Compound  Symmetry  System  Functional  Remark  Result
RuNi7  Fm-3m  -  AM05  doubtful: it includes the strain energy of another functional's geometry  formation energy from the elements 0.08 eV per atom
WMo3S4Se4  P3m1  +1% biaxial strain in the (0001) plane  r2SCAN+rVV10  -  effective mass of electrons 0.57 m0
ordered InSe0.5S0.5  R3m  -  PET-OMat-S+D3(BJ) (machine-learned potential)  -  Hill shear modulus 14.56 GPa; E_VRH 37.47 GPa; c11 73.74 GPa; c12 22.56 GPa; c13 13.38 GPa; c33 36.19 GPa
Ag4Pd3Pt2Fe3  P2/m  -  EAM (force field)  not the ground state  V/N 14.6 Å³ per atom
PdPtSbNa  P3m1  -  PET-MAD-S 1.6 (machine-learned potential)  -  Hill shear modulus 15.84 GPa; E_VRH 44.55 GPa; c11 89.55 GPa; c12 81.10 GPa; c13 54.41 GPa; c33 165.3 GPa
ordered ZnS0.2Te0.8  I4/mmm  -  PET-OMat-S (machine-learned potential)  -  Hill shear modulus 9.36 GPa; E_VRH 25.37 GPa; c11 67.29 GPa; c12 31.51 GPa; c13 20.01 GPa; c33 25.34 GPa
SrMg4Zr  P-6m2  -  DFT-PBE  doubtful: it includes the strain energy of another functional's geometry  formation energy from the elements 0.10 eV per atom
ordered Cd0.5Zn0.5MnSe2  Pm  +3% equibiaxial strain in (100), other strain components zero  DFT-PBE  -  average nearest-neighbor distance 2.556 angstrom; minimum first-shell distance around Se 2.499 angstrom; longest center-to-vertex distance in the Se coordination polyhedron 2.708 angstrom
Cu2ZnSnS3Se  P1  +1.2% uniaxial strain along [010]  DFT-PBEsol  -  strain energy 0.437 meV per atom; σ (uniaxial, tension positive) 0.609 GPa
SnNbS3Se  P3m1  -  DFT-PBE  -  D(E) averaged from about 0.2 eV below to about 0.2 eV above E_F 0.363 states/eV per atom
Ru3NbTaTi  Pmm2  -  PET-OMAD-S (machine-learned potential)  -  V/N 15.0 Å³ per atom
Sc3InGa2N6  C2/c  -  DFT-r2SCAN  doubtful  directionally averaged hole effective mass (harmonic mean) 0.718 m0